Calculated properties

According to DFT-r2SCAN, a neutral Cr-on-Ti antisite in Cu2Ti3CrS8 (space group R-3m) (28-atom cell) (remark: not the ground state; doubtful) has a degree of spin polarisation around E_F of -13.66 % and a net magnetic moment of the simulation cell (spin only) of 8.379 Bohr magnetons.
According to DFT-r2SCAN, a (110) film of Ti2VSn (about 12 Å thick (on the ordered crystal's own axes), with Si for the outermost Sn) has a degree of spin polarisation around E_F of -29.94 % and a maximum local spin moment of 2.277 Bohr magnetons.
At the DFT-r2SCAN level, the (100) surface of FeNiPt2 (space group I-4m2) (3.7 Å thick film) (remark: doubtful) shows a degree of spin polarisation around E_F of -54.17 %.
At the DFT-PBEsol level, a (001) film of CmAs (about 12 Å thick, with Y for the outermost Cm) (remark: doubtful) shows a degree of spin polarisation around E_F of 33.84 %.
According to SOGGA, NbS8TaVW (space group Pmm2) (remark: doubtful) has a degree of spin polarisation around E_F of -5.98 %.
According to optPBE-vdW, the (110) surface of Au2GaMn (space group Fm-3m) (4.5 Å thick film) (remark: doubtful) has a degree of spin polarisation around E_F of -8.68 %.
At the DFT-r2SCAN level, the (100) surface of TmFe2Si2 (space group I4/mmm) (3.9 Å film) shows a degree of spin polarisation around E_F of -52.18 % and a maximum local spin moment of 2.402 Bohr magnetons.
According to DFT-r2SCAN, a neutral v_{Ti} center (site 3 of 3) in O8Ti4V (space group C2/m) (cell size N_atoms = 26) (remark: doubtful) has a degree of spin polarisation around E_F of -21.39 % and a net magnetic moment of the simulation cell (spin only) of 1.073 Bohr magnetons.
According to DFT-r2SCAN, a neutral V_{Sr} center in F6MoSr (space group Fm-3m) (cell size N_atoms = 32) has a degree of spin polarisation around E_F of 99.71 %, a net magnetic moment of the simulation cell (spin only) of 6 Bohr magnetons and a maximum local spin moment of 1.392 Bohr magnetons.
According to DFT-PBEsol, a neutral Co_{In} center in CoCuInSc (space group F-43m) (cell size N_atoms = 32) (remark: doubtful: the cells may be in different spin or electronic states, so their differences needn't come from the stated change) has a degree of spin polarisation around E_F of -7.75 %, a net magnetic moment of the simulation cell (spin only) of 2.965 Bohr magnetons and a maximum local spin moment of 1.508 Bohr magnetons.
At the BEEF-vdW level, a Mg_{Si} center in L21 Co2FeSi (1 of 8 replaced) (remark: doubtful) shows a degree of spin polarisation around E_F of -58.70 %.
At the DFT-PBEsol level, the (11-20) surface of CoCu6Ni (space group R3m) (6.2 Å thick film) (remark: doubtful) shows a degree of spin polarisation around E_F of -50.70 %.
At the DFT-PBEsol level, the (110) surface of AlAuCuMn (space group F-43m) (4.3 Å thick film) (remark: doubtful) shows a degree of spin polarisation around E_F of -14.50 %.
At the DFT-r2SCAN level, the (111) surface of L12 Sn3U (7.9 Å thick film) (remark: not the ground state) shows a degree of spin polarisation around E_F of -5.36 % and a maximum local spin moment of 2.487 Bohr magnetons.
According to DFT-r2SCAN, a Ru_{Fe} center (site 1 of 4) in Fe4Mn3 (space group R3m) (with 25% ruthenium) (remark: not the ground state; doubtful) has a degree of spin polarisation around E_F of -0.82 %, a net magnetic moment of the simulation cell (spin only) of 11.51 Bohr magnetons and a maximum local spin moment of 3.577 Bohr magnetons.
At the OFR2 level, Cu substituting for Pd (next to 3 Co and 9 Pd) in Co2PdNi (space group P3m1) (12.5% Cu) shows a degree of spin polarisation around E_F of -62.74 %, a net magnetic moment of the simulation cell (spin only) of 35.23 Bohr magnetons and a maximum local spin moment of 1.899 Bohr magnetons.
At the DFT (LDA) level, the (110) surface of MnNi2Zn (space group Fm-3m) (8.0 Å thick film) (remark: doubtful) shows a degree of spin polarisation around E_F of -26.84 %.
At the DFT-PBEsol level, the (100) surface of HfCrN (space group P4/nmm) (6.2 Å film) shows a degree of spin polarisation around E_F of -3.97 % and a maximum local spin moment of 0.630 Bohr magnetons.
At the DFT-HSE06 level, Pb substituting for Sb in EuCuSb (space group P63/mmc) (1 in 8) shows a degree of spin polarisation around E_F of 12.46 %, a net magnetic moment of the simulation cell (spin only) of 55.99 Bohr magnetons and a maximum local spin moment of 6.986 Bohr magnetons.
According to AM05, the (110) surface of full-Heusler Cu2InMn (6.5 Å thick film) has a degree of spin polarisation around E_F of -38.37 % and a maximum local spin moment of 3.806 Bohr magnetons.
At the DFT-r2SCAN level, a La_{Ba} center in Ba4Fe3O12Pb (space group Im-3m) (1 of 8 replaced) (remark: doubtful) shows a degree of spin polarisation around E_F of 74.94 %.
At the DFT-r2SCAN level, MgNi2O4 (space group C2/m) shows a degree of spin polarisation around E_F of 99.95 % and a maximum local spin moment of 0.915 Bohr magnetons.
At the r2SCAN+D3(BJ) level, S substituting for F in Rb2NaTiF6 (space group Fm-3m) (1 in 24) shows a degree of spin polarisation around E_F of 42.28 %, a net magnetic moment of the simulation cell (spin only) of 2.881 Bohr magnetons and a maximum local spin moment of 0.757 Bohr magnetons.
According to DFT-PBEsol, a thin (100)-oriented layer of CoIr3 (approx. thickness 8 Å, Fe instead of the outermost Co) (remark: doubtful: the run may have ended in a false, metastable or unconverged electronic or spin state) has a degree of spin polarisation around E_F of -8.62 %.
At the optB88-vdW level, the (100) surface of CoPtNi2 (space group I4/mmm) (5.4 Å film) shows a degree of spin polarisation around E_F of -71.64 % and a maximum local spin moment of 1.914 Bohr magnetons.
According to DFT-PBEsol, a neutral Ga_{i} center in EuGa4 (space group I4/mmm) (cell size N_atoms = 25) has a degree of spin polarisation around E_F of 64.07 %, a net magnetic moment of the simulation cell (spin only) of 34.56 Bohr magnetons and a maximum local spin moment of 6.806 Bohr magnetons.
According to DFT-PBEsol, the (10-11) surface of Mn7Zr6 (space group R-3m) (8.4 Å thick film) (remark: doubtful) has a degree of spin polarisation around E_F of -2.33 % and a maximum local spin moment of 2.221 Bohr magnetons.
According to r2SCAN+D3(BJ), BrFeO3Sr2 (space group P4/nmm) (remark: doubtful: differences from other cells or methods may come from unequal k-meshes, smearings or other settings) has a degree of spin polarisation around E_F of -49.89 %.
According to DFT-PBEsol, the (100) surface of RhCo5Ni2 (space group Pmmn) (4.0 Å film) (remark: doubtful) has a degree of spin polarisation around E_F of -61.87 %.
At the DFT-PBEsol level, Fe2KLaO6 (space group P4/mmm) (remark: doubtful) shows a degree of spin polarisation around E_F of -32.58 %.
At the r2SCAN+rVV10 level, MoNbSe8Ti2 (space group Cm) shows a degree of spin polarisation around E_F of 18.59 %.
At the DFT (LDA) level, a Ni_{In} center (4-fold site) in In3S4 (space group Fd-3m) (with 16.7% nickel) shows a degree of spin polarisation around E_F of -54.76 %.